First-principles data

Cu2SiTe3 [I-4m2, tetragonal] by r2SCAN -> density 5.66 g/cm³, energy above competing phases 133 meV/atom, cohesive energy 3.21 eV/atom, states at Fermi level 0.46 per eV per atom; vs experiment: Cu2SiTe3 (cubic): density = 5.47 g/cm³ (possibly tetragonal)
Fe3O7As [R3m, rhombohedral] by r2SCAN -> density 4.45 g/cm³, energy above competing phases 20 meV/atom, cohesive energy 4.88 eV/atom